Computed values

According to r2SCAN+rVV10, a surface F atom (bonded to 2 Al; 0.1 Å above the adsorbate-free surface's top heavy atom) beside intact adsorbed TaCl5 on amorphous Al2O3 with 7.2 F atoms/nm² (coverage 0.90 × 10¹⁴ cm⁻²) (remark: one small patch, and a learned potential made the glass; the surface is metastable, as it has a lower form; a bond of the surface opens) has a shortest F–Al bond of 1.80 Å and a d_max(F–Al) of 1.91 Å.